DFT results

[HSE12s+SOC] Cu2HfS3 (P2_1/m, No. 11), (100)-oriented surface, slab thickness = 6.0 Å: calculated VBM–CBM gap = 1.83 eV